Computed values

Rh3Zn (space group P4/mmm); LDA (VWN) (remark: doubtful); average electron speed at the Fermi level: 3.060 10⁵ m/s
Mg4Au4Cd3Ga (space group P-43m); DFT (PBEsol); ΔEf: -0.3 eV/atom
CeCoGe3 (space group I4mm), +0.5% uniaxial strain along [100]; DFT (PBEsol); min. optical phonon freq. at Γ (imag. as negative): 109.0 cm-1
Y4ZnSi3 (space group P4/mmm), lattice fixed to that of Y4ZnGa3; rSCAN; calculated energy gap: 0.0 eV
Zr2NbRh (space group P4/mmm); DFT (PBEsol); V/N: 18 Å^3/atom
MgHgTe2 (space group P3m1), external pressure of 1 GPa; PET-MAD-S 1.6 (machine-learned potential); κl,avg (300 K): 2.080 W/m·K; κ_lat ⊥ c at 300 K: 2.296 W/m·K; lattice thermal conductivity in the c direction at 300 K: 1.647 W/m·K; average κL at 300 K (isotopically pure): 2.096 W/m·K
GeSn4C (space group Cm); LAK; calculated energy gap: 0.0 eV
HfNb3O6 (space group R-3); MACE-MPA-0 (machine-learned potential); ΔEf: -2.7 eV/atom
LiLuNiSn (space group F-43m), biaxially strained by +2% in the (001) plane; DFT (LDA); V/N: 16 Å^3/atom
Rb2PdF5 (space group P4/mmm), under biaxial strain of +2.4% in the (100) plane, other dimensions fixed; hybrid DFT (HSE06); DOS near EF (about ±0.2 eV): 0.058 states/eV per atom; strain-induced change in total energy: 5.315 meV atom⁻¹; mean biaxial stress (tension positive): 1.642 GPa
MgTiIrIn (space group F-43m); DFT (r2SCAN); elastic constant C44: 80.22 GPa; isotropic Poisson ratio (VRH): 0.360; polycrystalline P-wave velocity: 4.684 km/s; polycrystalline shear wave velocity: 2.187 km/s; elastic Debye temperature θD: 287.5 K
La2PdCuGe2 (space group P-6m2), uniaxial strain ε = +1.6% along [1-100]; hybrid DFT (HSE06); V/N: 23 Å^3/atom
YSc2S3 (space group P-3m1); TM; DOS near EF (about ±0.2 eV): 0.480 states/eV per atom
MnNi3Ga2 (space group P-3m1); DFT (PBEsol); min. optical phonon freq. at Γ (imag. as negative): 97.44 cm-1
MgAgAs-type TiPtGe, uniaxial strain ε = +1% along [001]; DFT (PBEsol); strain-induced change in total energy: 0.560 meV atom⁻¹; uniaxial stress (tension positive): 1.148 GPa
LaInSe2 (space group Pmn2_1); hybrid DFT (HSE06); min. optical phonon freq. at Γ (imag. as negative): 39.69 cm-1
MgZnHg2S4 (space group I-42m); WC (remark: doubtful: it includes the strain energy of another functional's geometry); ΔEf: -0.6 eV/atom
ScCu4In (space group F-43m); DFT (LDA); DOS near EF (about ±0.2 eV): 0.102 states/eV per atom
VZn2 (space group P6/mmm), lattice fixed to that of VCu2; DFT (r2SCAN); net magnetization: 0.6 μB/atom
CuAg2C3N3S3 (space group Cm), biaxially strained by +3.6% in the (001) plane; DFT (r2SCAN); longest S–X distance (X = first-shell neighbor): 1.661 Å; lattice strain Δd/d0 of the (001) planes: -1.521 %
Cs2HfCl4Br2 (space group C2/m); PET-OMAD-S (machine-learned potential); shear modulus (VRH average): 5.47 GPa; VRH-averaged elastic modulus E: 14.19 GPa; isotropic Poisson ratio (VRH): 0.297; polycrystalline P-wave velocity: 2.087 km/s; polycrystalline shear wave velocity: 1.122 km/s; elastic Debye temperature θD: 117.9 K
Sc5Pd (space group C2/m); DFT (r2SCAN); V/N: 22 Å^3/atom
InGaBAlP4 (space group Pm); GFN1-xTB (tight binding); min. optical phonon freq. at Γ (imag. as negative): 25.79 cm-1
Sr2PtCoSi2 (space group P-4m2); r²SCAN+rVV10; V/N: 23 Å^3/atom